Calculated properties

r2SCAN+rVV10 run on ScCuTe₂ (P3m1, trigonal) finished: hole effective mass in the heaviest direction = 0.70 mₑ, VB1–VB2 splitting at the VBM = 0.01 eV, closest approach in energy of the next band to the lowest conduction band in the vicinity of the CBM = 1.10 eV, closest approach in energy of the top valence band to the next lower band around the VBM = 0.00 eV, conduction-band complexity factor = 4.9
DFT (r2SCAN) run on Ti₄CaBa₃O₁₂ (P4mm, tetragonal) finished: calculated band gap E_g = 2.32 eV